crystal  functional  result
AlN(10-10) with a Mo2C overlayer  DFT-r2SCAN  areal energy density of the interface 2.80 J/m²
tetragonal TiAlN2(001) [rock salt (100)] with a cubic NiMnSb(100) overlayer  r²SCAN+rVV10  interfacial work of separation 3.78 J/m²; smallest cross-interface atomic separation 1.89 Å; ΔΦ (NiMnSb relative to TiAlN2) 2.22 eV